Crystal  Symmetry  Case  Method  Remark  Result  observed
Ga2TeSe  P3m1  sheet, 2 layers  MS2  doubtful: the run may have ended in a false, metastable or unconverged electronic or spin state  ionization energy 4.98 eV  -
SrSnO3  R-3c  Sb_Sn, 1 out of 8  DFT (r2SCAN)  -  calculated widest band gap in the vicinity of the Fermi level 2.172 eV; calculated HOMO-LUMO gap 0.000 eV  undoped SrSnO3 (Pnma): band gap 3.93 eV
Zr2VCo3  P63/mmc  -  vdW-DF3-opt1  -  density of states within about 0.4 eV of the Fermi energy 1.117 states/eV per atom  -
Tl2AlF5  Cmcm  -  RS-DDH  -  calculated widest band gap in the vicinity of the Fermi level 6.660 eV; calculated HOMO-LUMO gap 6.660 eV  -
La3RhPt2Sn3(10-10) slab  P-62m  t_film = 19.7 Å  hybrid DFT (HSE06)  -  calculated bandgap energy 0.00 eV  -
Ge3Si(010) slab  Pmm2  H-terminated 13.0 Å slab  DFT (LDA)  -  calculated minimum vertical band gap 0.515 eV  -
Ca3CuIn3Si2(10-10) slab  P-62m  t_film = 18.7 Å  r2SCAN+D3(BJ)  doubtful: it includes the strain energy of another functional's geometry  surface energy 1.11 J/m2  -
Ti5Ge  C2/m  Sc_Ti (site 1 of 3), 1 out of 30  optB88-vdW  doubtful: it includes the strain energy of another functional's geometry  ΔE_sub -0.04 eV  -
CaY2Zn2  P4/mbm  -  PET-OMAD-S (machine-learned potential)  -  formation energy per atom -0.23 eV per atom  -
KO  Cmce  (110) surface, 9.6 Å film  r2SCAN+D3(BJ)-ATM  -  surface energy 0.50 J/m2  -
HgZn2SSe2(010) slab  Cm  t_film = 8.0 Å  HISS  -  E_vac − E_CBM 3.88 eV  -
Zr2NiP2  P63/mmc  (11-20) surface, 7.5 Å film  DFT (PBEsol)  -  density of states within about 0.2 eV of the Fermi energy 0.641 states/eV per atom  -
In2PAs  Cm  neutral As-on-In antisite (site 2 of 4), 32-atom cell, from the pure elements  DFT (PBEsol)  -  energy of formation 1.69 eV  -
1T-TiS2  -  Ag_Ti, 1 out of 9  r2SCAN+rVV10  -  ΔE_sub 6.37 eV  -
Pb2ZnReO6  I4/m  -  SevenNet-l3i5 (machine-learned potential)  -  highest zone-center phonon frequency of the computed cell 744.2 cm-1  -
Y3PdZn3Si2  P31m  V_Y^×, 27-atom supercell  DFT (LDA)  -  density of states within about 0.4 eV of the Fermi energy 0.462 states/eV per atom  -
TiMo2Si2C5  P3m1  Ga_Si (site 1 of 2), 1 out of 8  HISS  -  density of states within about 0.4 eV of the Fermi energy 0.322 states/eV per atom  -
Ta4CuTe4Se4  F-43m  neutral Se vacancy, 52-atom cell  DFT (PBEsol)  -  density of states within about 0.4 eV of the Fermi energy 0.612 states/eV per atom  -
LiMnPO4  Cmcm  V_P^×, 28-atom supercell  BLYP  not the ground state  total magnetization of the cell 15 Bohr magnetons; highest spin moment of any atom 3.460 Bohr magnetons  -
BaSr3Zn2(110) slab  P4mm  t_film = 11.1 Å  hybrid DFT (HSE06)  -  E_vac − EF 2.65 eV  -
Hf4Zr3Ti  Pmn21  -  DFT (PBEsol)  -  lowest zone-center optical phonon frequency (negative if imaginary) 48.59 cm-1  -
HfAuAl(10-10) slab  P-62m  t_film = 17.5 Å  DFT (r2SCAN)  -  surface energy 2.08 J/m2  -
Sr3Sn2GeF18  R32  -  hybrid DFT (HSE06)  -  calculated bandgap energy 7.90 eV  -
Ta5W2  R-3m  -  HISS  -  calculated bandgap energy 0.00 eV  -